First-principles data

B at the Σ5 (210)[001] symmetric tilt grain boundary in bcc W, one solute atom per 0.90 nm² | RPBE (remark: only its sign in r2SCAN was checked against measurements; may depend strongly on the coverage; the fracture surfaces are metastable) | Rice-Wang change in the work of separation per solute atom (negative if embrittling) (solute left where the cleavage finds it) 0.65 eV
TiSi2 (space group Fddd), S on Si's site near Si on Ti's site, with a the shortest axis and c the longest | r2SCAN + defect scattering theory (remark: not checked against measurements) | residual resistivity in the dilute limit (averaged over directions) 30.9 μΩ cm per at.% | residual resistivity in the dilute limit (along a) 30.5 μΩ cm per at.% | residual resistivity in the dilute limit (along b) 30.0 μΩ cm per at.% | residual resistivity in the dilute limit (along c) 32.1 μΩ cm per at.%
amorphous Si₃N₄ slab bearing 4.3 NH₂ and 4.3 NH per square nanometer of surface, etch step (*N)2(*NH)SiF + HF(g) + NH3(g) → (*N)2SiF2 + *NH2 + NH3(g) (HF breaking the Si-N back bond (to *NH), with NH3 as the proton's relay), Si site, starting coordination 1 F (1.61 Å) + 3 N (1.70, 1.78, 1.82 Å), rupture of the 1.70 Å bond, lateral cell area 1.16 nm² | HSE06-D3(BJ)//r2SCAN+rVV10 (remark: not checked against measurements; a proton is already shared or passed in the adsorbed state; one patch of a glass that a learned potential made; one site of one small amorphous model; the surface is metastable, as it has a lower form) | co-adsorption energy of both molecules before reaction (negative if bound) -1.54 eV
a-Ga₂O₃, O atom (bonded to 3 Ga; 2.34 Å from the defect) at an O vacancy with one H 3.0 Å away (charge -1; as H on metal; the missing O was bonded to 3 Ga; the metals nearest to the vacant site are Ga at 1.5 Å, Ga at 1.8 Å, Ga at 2.3 Å, Ga at 3.2 Å and Ga at 3.5 Å) | r2SCAN meta-GGA (remark: such values missed their lab check; a learned potential made the glass; metals trap two of the electrons) | quadrupole coupling C_Q of ¹⁷O 6.36 MHz | field-gradient asymmetry η 0.09
bilayer of PtSSe (Se-Pt-S from the bottom) on SnS₂ in AbC AcB stacking, stacking written from the bottom layer up, anion sites capitalized, lattice mismatch fully accommodated by strain | rev-vdW-DF2 (remark: not checked against measurements) | valence band maximum relative to the vacuum above -6.542 eV | conduction band minimum relative to the vacuum above -6.041 eV
amorphous In-Ga-O with In:Ga = 1:5, O atom (bonded to 2 In and 2 Ga at 1.91 to 2.36 Å), quenched structure 4, no defects | LAK on r2SCAN geometries (remark: such values missed their lab check; a learned potential made the glass; the sign means little, as η is near 1) | quadrupole coupling C_Q of ¹⁷O -1.56 MHz
wurtzite gallium(III) nitride (space group P6₃mc, no. 186), (Li_Ga–F_N) defect complex, charge +1, spin 1/2, about Cs symmetry, nucleus: N with 4 Ga at 1.94 to 1.95 Å, 3.0 Å from the atom with the most spin | HSE06 hybrid DFT | isotropic ¹⁴N hyperfine coupling a 3.52 MHz | axial ¹⁴N hyperfine coupling b (A∥ = a + 2b) 2.77 MHz | quadrupole coupling eQVzz/h of ¹⁴N 0.42 MHz | field-gradient asymmetry η 0.09 | net spin on the atom (in its Voronoi cell) 0.048 electrons | net s spin on the atom (in its PAW sphere) 0.002 electrons
reaction HI* → H* + I* on Ru/Si-terminated CsCl-type RuSi(110) precovered with 5.1 I per nm², A = 0.97 nm² | rev-vdW-DF2 (remark: this method missed its lab check on clean surfaces' barriers; the layer rearranges into a higher form than its reference, and a lower one may exist) | reverse activation barrier from the separately adsorbed products 0.52 eV
Al(CH3)3 adsorbed on Al/Sc-terminated Al3Sc(111) precovered with 5.2 I per nm², 1.16 nm² cell | rev-vdW-DF2 | shortest bond from adsorbate C to surface Sc 2.73 Å | longest Al-C bond length within the adsorbate 2.01 Å
reaction CoH(PF3)4(g) + Si2H6(g) → CoSi2(s) + 4 PF3(g) + 7/2 H2(g) | ωB97M-V with measured sublimation enthalpies and rev-vdW-DF2's formation energy of the solid (remark: this method missed its lab check) | reaction enthalpy at 298 K -1.10 eV
HfO₂ (hafnium dioxide) (space group Pca2₁, no. 29), (Ta_Hf–Sr_Hf) defect complex, charge 0, spin 1/2, about C1 symmetry, nucleus: Sr with 8 O at 2.31 to 3.05 Å, part of the defect, 2.32 Å from the atom with the most spin | PBEsol on HSE06 geometries (remark: this charge is never the stable one; the electron may be partly the host's own; the isotropic part lacks core polarization) | isotropic ⁸⁷Sr hyperfine coupling a -14.1 MHz | axial ⁸⁷Sr hyperfine coupling b (A∥ = a + 2b) -7.13 MHz
one Y atom on free-standing monolayer h-BN with a 21.8° tilt boundary of pentagons and heptagons, with N-N bonds | HSE06+rVV10 on r2SCAN+rVV10 geometries (remark: the same calculation in r2SCAN+rVV10 missed its lab check) | binding energy (at its deepest site, against the free atom, positive if bound) 3.50 eV | energy relative to an adatom on the pristine sheet (at its deepest site) -2.98 eV
zinc-blende GaP (space group F-43m), Hf migration by the interstitial mechanism, path: the lowest for long-range travel, charge +4 | r2SCAN meta-GGA (remark: not checked against measurements) | migration barrier at a hydrostatic volume change of -1.5% 2.340 eV | migration barrier at a hydrostatic volume change of +1.5% 2.312 eV | migration barrier at -2% biaxial strain in the (001) plane in the most favourable orientation 2.325 eV | migration barrier at +2% biaxial strain in the (001) plane in the most favourable orientation 2.282 eV | migration barrier at -1% strain under uniaxial stress along [110] in the most favourable orientation 2.284 eV | migration barrier at +1% strain under uniaxial stress along [110] in the most favourable orientation 2.277 eV
P replacing In near the interface of Al₂O₃ on In-terminated InP(001), d = 0.9 Å from interface 1 on the InP side, upper InP (001) face with cation termination contacting Al₂O₃, 2×O + 2×P coordination | HSE06 hybrid DFT (remark: one site in one model; one charge is only metastable; a charge may be bound only by the small cell; this method missed its lab check) | transition level above valence band of InP (+2/+1) 1.38 eV | transition level below conduction band of InP (+2/+1) -0.06 eV | transition level above valence band of amorphous Al2O3 (+2/+1) 3.11 eV | transition level below conduction band of amorphous Al2O3 (+2/+1) 2.33 eV
perovskite SrZrO₃:Sc,Ta (1 Sc_Zr + 1 Ta_Zr per 8 f.u.), zero-stress geometry in P1̄, lowest-energy atomic arrangement found, axes chosen so that apc ≤ bpc ≤ cpc | PBEsol on r2SCAN+rVV10 geometries (remark: this method missed its lab check) | optical permittivity along a 4.66 | optical permittivity along b 4.69 | optical permittivity along c 4.70
exchange reaction SiF₃CH₃(g) + Al(CH₃)₃(g) → SiF₂(CH₃)₂(g) + Al(CH₃)₂F(g) | ωB97M-V//ωB97X-D3(BJ) (remark: not checked against measurements) | reaction enthalpy at 298 K -49.6 kJ/mol | Gibbs energy of reaction at 100 °C and 1 bar -53.4 kJ/mol | Gibbs energy of reaction at 200 °C and 1 bar -54.8 kJ/mol | Gibbs energy of reaction at 300 °C and 1 bar -56.2 kJ/mol | Gibbs energy of reaction at 400 °C and 1 bar -57.6 kJ/mol
amorphous In-Ga-Zn oxide (In:Ga:Zn = 1:4:1), In atom (neighbours O at 2.12, 2.13, 2.16 and 2.27 Å; H at 1.77 Å; nearest metal Ga at 3.17 Å; 1.77 Å from the defect) at an O vacancy holding two H (charge 0; as two H on metals; the missing O was bonded to 1 In, 1 Ga and 1 Zn; nearest metals Ga at 1.7 Å, Zn at 2.1 Å, In at 2.3 Å, Ga at 3.3 Å and Ga at 3.7 Å) | LAK ΔSCF on r2SCAN geometries (remark: not checked against measurements; a learned potential made the glass) | core-level In 3d binding-energy shift (relative to its element's mean in the defect-free film) 0.03 eV
RuTi (space group Pm3̄m, no. 221), Ga diffusing by the vacancy mechanism, replacing ruthenium, with a ruthenium-site vacancy as its partner | optB86b-vdW on r2SCAN geometries (remark: not checked against measurements) | solute-vacancy binding energy (positive if they attract) 0.04 eV
C on O's site with added H near the interface of amorphous HfO2 on amorphous InGa3Zn2O8, 1.9 Å into the amorphous InGa3Zn2O8 from interface 1 | HSE06 hybrid DFT (remark: one site in one model; includes a wider rearrangement of the stack; an unsure charge correction; the passivant doesn't stay bonded at the defect; not checked against measurements) | binding energy (positive if bound) relative to a free H atom (Fermi level at the VBM of amorphous InGa3Zn2O8) 5.42 eV | binding energy (positive if bound) relative to a free H atom (Fermi level at mid-gap of amorphous InGa3Zn2O8) 3.99 eV
hexagonal lanthanum(III) oxide (space group P3̄m1, no. 164), (Si_La–N_O) defect complex, charge +3, spin 1/2, on the O site with 4 La at a mean 2.39 Å, about C1 symmetry, nucleus: Si with 3 O at 1.63 to 1.64 Å and 1 N at 1.82 Å, part of the defect, 1.82 Å from the atom with the most spin | HSE06 hybrid DFT (remark: the isotropic part lacks core polarization) | principal ²⁹Si hyperfine value (smallest in size) 23.3 MHz | principal ²⁹Si hyperfine value (middle in size) 26.0 MHz | principal ²⁹Si hyperfine value (largest in size) 26.8 MHz
amorphous In-Ga oxide (In:Ga = 2:1), O atom (bonded to 3 In and 1 Ga; 2.75 Å from the defect) at an O vacancy (charge 0; the missing O was bonded to 1 In and 2 Ga; nearest metals In at 1.8 Å, Ga at 1.8 Å, Ga at 2.7 Å, Ga at 3.0 Å and In at 3.6 Å) | LAK on r2SCAN geometries (remark: such values missed their lab check; a learned potential made the glass; the structure isn't a minimum in HSE06; it may ionize in a larger cell) | quadrupole coupling C_Q of ¹⁷O -2.41 MHz
a-In–Ga–Zn–O with cation ratio In:Ga:Zn = 10:1:1, O atom (bonded to 3 In at 2.02 to 2.11 Å), quenched structure 6, no defects | r2SCAN with semicore states (remark: such values missed their lab check; a learned potential made the glass) | quadrupole coupling C_Q of ¹⁷O 3.94 MHz
amorphous Ga-Zn-O with Ga:Zn = 5:1, Zn atom (bonded to 5 O; to 4 O without the defect; 2.51 Å from the defect) at interstitial H (charge -1; as a hydroxyl; nearest metals Ga at 2.4 Å, Zn at 2.5 Å, Zn at 2.5 Å, Ga at 2.6 Å and Ga at 2.7 Å) | LAK on r2SCAN geometries (remark: such values missed their lab check; a learned potential made the glass; metals trap two of the electrons; includes a lasting rearrangement of the glass) | quadrupole coupling C_Q of ⁶⁷Zn -26.9 MHz
monoclinic zirconium oxide (space group P2₁/c, no. 14), Ti_Zr defect, charge -1, spin 1/2, about C1 symmetry, nucleus: Zr with 7 O at 2.06 to 2.29 Å, 3.43 Å from the atom with the most spin | HSE06 hybrid DFT (remark: hardly checked against measurements for such a metal; the isotropic part is numerically unsure by about 3 MHz; the isotropic part lacks core polarization) | isotropic ⁹¹Zr hyperfine coupling a -4.23 MHz
amorphous In-Zn-O with In:Zn = 1:3, Zn atom (bonded to 5 O; to 4 O without the defect; 2.67 Å from the defect) at interstitial H (charge -1; as a hydroxyl; nearest metals Zn at 2.5 Å, Zn at 2.6 Å, Zn at 2.7 Å, Zn at 2.7 Å and Zn at 2.8 Å) | r2SCAN meta-GGA (remark: not checked against measurements; a learned potential made the glass; it may ionize in a larger cell; metals trap two of the electrons, and in HSE06 such forms are almost never as stable as charge +1; includes a lasting rearrangement of the glass; without the cell's charged background, about 0.2 eV higher per unit of positive charge; with the core hole its sign may differ) | initial-state Zn 1s binding-energy shift (relative to its element's mean in the defect-free film) 0.21 eV | initial-state Zn 1s binding-energy shift (relative to the same atom without the defect) 0.02 eV
adsorbed AlI₃ on Al-terminated NiAl(100) | rev-vdW-DF2 (remark: this method missed its lab check on binding energies; some starts fell apart, so it may be short-lived) | harmonic free energy of adsorption at 10 Pa (200 °C) -1.85 eV | harmonic free energy of adsorption at 10 Pa (300 °C) -1.60 eV | harmonic free energy of adsorption at 10 Pa (400 °C) -1.35 eV
reaction Mo(C₆H₆)₂* → Mo(cyclo[CCHCHCHCHCH])(C₆H₆)* + H* on Mo(321) precovered with 10.8 NH per nm², A = 1.67 nm² | optB88-vdW//rev-vdW-DF2 (remark: the same calculation in rev-vdW-DF2 missed its lab check on clean surfaces' barriers) | energy of the transition state relative to the gas-phase reactant -0.06 eV
an extra Ag atom in amorphous HfO2, charge +1, mean over cells | r2SCAN meta-GGA (remark: not checked against measurements; a learned potential made the glass; a lower path may be missing; the glass settles at the lowest site, which raises the barrier) | barrier to migrate 10 Å from its lowest site 2.74 eV
Rh(CH₂CHCH₂)(CO) on Al/Rh-terminated RhAl(110) with 4.0 preadsorbed Al(CH₃) per nm², A = 1.01 nm² | rev-vdW-DF2 | shortest bond from adsorbate Rh to surface Al 2.46 Å | shortest bond from adsorbate Rh to surface Rh 2.73 Å | shortest bond from adsorbate C to surface Rh 2.05 Å | longest Rh-C bond length within the adsorbate 2.25 Å | longest C-C bond length within the adsorbate 1.42 Å | C-O bond length within the adsorbate 1.19 Å
Os₂Al₃ (space group I4/mmm, no. 139), self-supporting film (orientation (110), thickness 2.2 nm), 10-layer slab | r2SCAN meta-GGA (remark: not checked against measurements) | excess energy over the bulk crystal (0 K) 0.184 eV/atom | excess energy per nominal surface area (0 K) 2.36 J/m²
SiO₂ on InGaZnO₄ (both amorphous, model 2), In atom (bonded to 5 O at 2.03 to 2.20 Å; 4.3 Å from the defect's centre; 1.4 Å into the amorphous InGaZnO4 from the interface) at an O vacancy with added H (charge +3; 0.3 Å into the amorphous InGaZnO4 from the interface) in a stack | r2SCAN ΔSCF on HSE06 geometries (remark: atoms' shifts narrowly missed their lab check; one small model of the interface; includes a wider rearrangement of the stack; atoms move off their sites; the passivant doesn't stay bonded at the defect) | core-level In 3d binding-energy shift (relative to the mean line inside the amorphous InGaZnO4 without the defect) 1.02 eV
Al_Cd-doped wurtzite CdSe (P63mc, 2.78% of Cd sites, 4.9×10²⁰ cm⁻³), periodic dopant array, charge state q = 0, cell fixed to the undoped r2SCAN+rVV10 lattice, no SOC | LAK on r2SCAN geometries (remark: not checked against measurements) | dopant scattering potential for electrons (rms matrix element times cell volume, between states 0.45 Å⁻¹ apart and 0.98 eV from the band edge) 78 eV Å³